First-principles data

Pb<sub>2</sub>InBr<sub>5</sub> (I4/mcm, tetragonal), gap: HSE06, wavelength: 589, thickness: 500
functional: an independent-particle absorption spectrum (r2SCAN+rVV10, shifted to HSE06's gap)
Abbe value: 11.8

sodium lutetium sulfide (NaLuS<sub>2</sub>) (R-3m, rhombohedral), gap: HSE06, wavelength: 450, thickness: 500
functional: an independent-particle absorption spectrum (r2SCAN+rVV10, shifted to HSE06's gap)
Abbe value: 17.9